Computed values

Task: estimate the r2SCAN result for a Fe atom occupying a Zr lattice site in orthorhombic PbZrO$_3$.
Answer: Bader charge of the Fe atom (defect charge +3) 1.94 e, Bader charge of the Fe atom (defect charge +1) 1.95 e, Bader charge of the Fe atom (defect charge 0) 1.91 e, Bader charge of the Fe atom (defect charge -1) 1.85 e, Bader charge of the Fe atom (defect charge -2) 1.44 e and Bader charge of the Fe atom (defect charge -3) 1.15 e